Calculated properties

1. amorphous SiO2 with 4.1 OH/nm², reaction Ru(PhEt)(Et-chd) → Ru(PhEt)* + Et-chd (Ru(PhEt)(Et-chd) = (1-ethyl-1,4-cyclohexadiene)(ethylbenzene)ruthenium) at a full inhibitor layer of trimethoxy(propyl)silane (bound by Si(nPr)(OMe)3 + H* → SiC5H13O2* + CH4O; 2.8 per nm²), slab cell with a surface area of 1.45 nm²: rev-vdW-DF2//r2SCAN+rVV10 (remark: not checked against measurements; from a constrained structure, not a true saddle; one patch of a glass that a learned potential made; the slab has a lower form) transition-state energy relative to the separated reactants 5.71 eV, ΔETS = ETS(with inhibitor) − ETS(without inhibitor), best site on each surface 5.30 eV
2. amorphous Si3N4 surface with 4.3 NH2 nm⁻² and 4.3 NH nm⁻², reaction Ru(tmm)(CO)3 → Ru(tmm)(CO)2* + CO (Ru(tmm)(CO)3 = tricarbonyl(trimethylenemethane)ruthenium) at a full inhibitor layer of dichlorodimethylsilane (bound by SiMe2Cl2 + H* → SiC2H6Cl* + HCl; 2.6 per nm²), less one molecule per cell,, slab cell with a surface area of 1.16 nm²: optB88-vdW//r2SCAN+rVV10 (remark: not checked against measurements; an unconfirmed saddle; its edge-sharing tetrahedra may be unusually reactive; one patch of a glass that a learned potential made; the slab has a lower form) transition-state energy relative to the separated reactants 1.01 eV, energy barrier with respect to the adsorbed state 1.81 eV, ΔETS = ETS(with inhibitor) − ETS(without inhibitor), best site on each surface 0.30 eV
3. bare amorphous HfO2, reaction MoCl5 → MoCl4* + Cl* at a full inhibitor layer of butanethiol (bound by BuSH → C4H9S* + H*; 0.8 per nm²), 1.19 nm² cell: r2SCAN+rVV10 (remark: not checked against measurements; from a constrained structure, not a true saddle; its electronic state is in doubt; one patch of a glass that a learned potential made) transition-state energy relative to the separated reactants -2.21 eV, energy barrier with respect to the adsorbed state 0.57 eV
4. amorphous Al2O3 with 7.2 OH/nm², reaction O-H* + MoO2Cl2 → O-MoO2Cl* + HCl at a full inhibitor layer of trichloro(propyl)silane (bound by Si(nPr)Cl3 + H* → SiC3H7Cl2* + HCl; 2.7 per nm²), slab cell with a surface area of 1.11 nm²: ωB97M-V//r2SCAN+rVV10 (remark: not checked against measurements; from a constrained structure, not a true saddle; one patch of a glass that a learned potential made; the slab has a lower form) transition-state energy relative to the separated reactants 0.23 eV, energy barrier with respect to the adsorbed state 0.98 eV